When Ga on Si's site next to a vacancy of Si in diamond cubic Si (Fd-3m) (charge -1, spin 1, about C3v symmetry, nucleus: Ga with 3 Si at 2.39 Å, part of the defect, 3.73 Å from the atom with the most spin) is calculated with r²SCAN on HSE06 geometries (remark: the isotropic part lacks core polarization; in a test radical the isotropic part was over 25% off the all-electron value), the ⁶⁹Ga isotropic hyperfine coupling is -10.1 MHz and the ⁶⁹Ga anisotropic hyperfine parameter b (A∥ = a + 2b) is -3.23 MHz. We ran DD-PBE0 on HSE06 geometries on a Mn dopant on a Ga site in monoclinic Ga2O3 (charge +1, spin 3/2, on the Ga site with 6 O at a mean 2.00 Å, about Cs symmetry, nucleus: Ga with 6 O at 1.92 to 2.13 Å, 3.06 Å from the atom with the most spin, mean of 2 alike) (remark: the isotropic part lacks core polarization) and found that its ⁶⁹Ga isotropic hyperfine coupling is 17.6 MHz and its ⁶⁹Ga anisotropic hyperfine parameter b (A∥ = a + 2b) is 1.18 MHz.